Q: What does PBEsol+DMFT give for Fe2 Mn1 Pt5 (#139) (remark: not the ground state)?
A: The largest paramagnetic-state d-shell local moment at long times is 4.033 Bohr magnetons and the maximum equal-time d-shell moment is 4.126 Bohr magnetons.

Q: What does PBEsol+DMFT give for Nb1 Re2 Zr1 (#123)?
A: The largest paramagnetic-state d-shell local moment at long times is 0.000 Bohr magnetons, the maximum equal-time d-shell moment is 1.689 Bohr magnetons and the QP mass enhancement is 1.009.

Q: What does PBEsol+DMFT give for Ni3Cu2 (R-3m) (at 8 GPa)?
A: The largest paramagnetic-state d-shell local moment at long times is 0.289 Bohr magnetons, the maximum equal-time d-shell moment is 1.024 Bohr magnetons and the QP mass enhancement is 2.056.

Task: estimate the PBEsol+DMFT result for Ga1 Hf1 Pd1 Ru1 (#119).
Answer: largest paramagnetic-state d-shell local moment at long times 0.027 Bohr magnetons, maximum equal-time d-shell moment 1.448 Bohr magnetons and QP mass enhancement 1.060

Task: estimate the PBEsol+DMFT result for Zr2VC2N (P-3m1).
Answer: largest paramagnetic-state d-shell local moment at long times 0.126 Bohr magnetons, maximum equal-time d-shell moment 1.759 Bohr magnetons and QP mass enhancement 1.155

Task: estimate the PBEsol+DMFT result for L10 MnNi (#123).
Answer: largest paramagnetic-state d-shell local moment at long times 3.428 Bohr magnetons and maximum equal-time d-shell moment 3.606 Bohr magnetons

Task: estimate the PBEsol+DMFT result for ordered NiZr0.5Ti0.5O3 (#146).
Answer: largest paramagnetic-state d-shell local moment at long times 1.871 Bohr magnetons and maximum equal-time d-shell moment 1.908 Bohr magnetons

Q: What does PBEsol+DMFT give for Mg1 Rh1 Zr1 (#129)?
A: The largest paramagnetic-state d-shell local moment at long times is 0.031 Bohr magnetons, the maximum equal-time d-shell moment is 1.129 Bohr magnetons and the QP mass enhancement is 1.031.

Task: estimate the PBEsol+DMFT result for Fe2Zn3 (P-3m1).
Answer: largest paramagnetic-state d-shell local moment at long times 1.583 Bohr magnetons, maximum equal-time d-shell moment 2.173 Bohr magnetons and QP mass enhancement 3.678

Task: estimate the PBEsol+DMFT result for La2 Mn2 O3 Se2 (#139).
Answer: largest paramagnetic-state d-shell local moment at long times 4.779 Bohr magnetons and maximum equal-time d-shell moment 4.802 Bohr magnetons

Task: estimate the PBEsol+DMFT result for Ag1 Au1 Pd1 Sn2 (#156) (fixed PdAuCuSn2 cell).
Answer: largest paramagnetic-state d-shell local moment at long times 0.000 Bohr magnetons, maximum equal-time d-shell moment 0.676 Bohr magnetons and QP mass enhancement 1.004

Q: What does PBEsol+DMFT give for V2SSeTe2 (P3m1)?
A: The largest paramagnetic-state d-shell local moment at long times is 1.167 Bohr magnetons, the maximum equal-time d-shell moment is 2.128 Bohr magnetons and the QP mass enhancement is 2.109.

Task: estimate the PBEsol+DMFT result for Ru1 Zr2 (#164).
Answer: largest paramagnetic-state d-shell local moment at long times 0.059 Bohr magnetons, maximum equal-time d-shell moment 1.509 Bohr magnetons and QP mass enhancement 1.025

Q: What does PBEsol+DMFT give for YRu2AlSi (I4mm)?
A: The largest paramagnetic-state d-shell local moment at long times is 0.048 Bohr magnetons, the maximum equal-time d-shell moment is 1.410 Bohr magnetons and the QP mass enhancement is 1.083.

Task: estimate the PBEsol+DMFT result for La1 N1 Ni1 O1 (#47).
Answer: largest paramagnetic-state d-shell local moment at long times 0.198 Bohr magnetons, maximum equal-time d-shell moment 1.075 Bohr magnetons and QP mass enhancement 1.332

Task: estimate the PBEsol+DMFT result for As2 Mo1 Ta1 (#44) (+1% (100) biaxial strain).
Answer: largest paramagnetic-state d-shell local moment at long times 0.087 Bohr magnetons, maximum equal-time d-shell moment 1.757 Bohr magnetons and QP mass enhancement 1.060

Task: estimate the PBEsol+DMFT result for Al1 Au2 Ti1 (#225).
Answer: largest paramagnetic-state d-shell local moment at long times 0.222 Bohr magnetons, maximum equal-time d-shell moment 1.645 Bohr magnetons and QP mass enhancement 1.213

Q: What does PBEsol+DMFT give for AgCu2AlO4 (I-42m)?
A: The largest paramagnetic-state d-shell local moment at long times is 0.880 Bohr magnetons and the maximum equal-time d-shell moment is 0.952 Bohr magnetons.

Q: What does PBEsol+DMFT give for RhAu3 (Pm-3m)?
A: The largest paramagnetic-state d-shell local moment at long times is 0.236 Bohr magnetons, the maximum equal-time d-shell moment is 1.199 Bohr magnetons and the QP mass enhancement is 1.275.

Q: What does PBEsol+DMFT give for MgCuO2 (Cmme) (+3% uniaxial strain along [010], other dimensions held)?
A: The largest paramagnetic-state d-shell local moment at long times is 0.879 Bohr magnetons and the maximum equal-time d-shell moment is 0.944 Bohr magnetons.

Task: estimate the PBEsol+DMFT result for Pd2 Si3 (#194) (+2.4% [0001] uniaxial strain).
Answer: largest paramagnetic-state d-shell local moment at long times 0.000 Bohr magnetons, maximum equal-time d-shell moment 0.782 Bohr magnetons and QP mass enhancement 1.009

Task: estimate the PBEsol+DMFT result for face-centered cubic Pd (-0.75% (111) biaxial strain).
Answer: largest paramagnetic-state d-shell local moment at long times 0.140 Bohr magnetons, maximum equal-time d-shell moment 0.741 Bohr magnetons and QP mass enhancement 1.301

Task: estimate the PBEsol+DMFT result for F3 In1 V1 (#221) (-3% biaxial strain parallel to (111), zero out-of-plane strain).
Answer: largest paramagnetic-state d-shell local moment at long times 2.950 Bohr magnetons and maximum equal-time d-shell moment 2.990 Bohr magnetons

Q: What does PBEsol+DMFT give for ScCoSi (P4/nmm)?
A: The largest paramagnetic-state d-shell local moment at long times is 0.093 Bohr magnetons, the maximum equal-time d-shell moment is 1.373 Bohr magnetons and the QP mass enhancement is 1.108.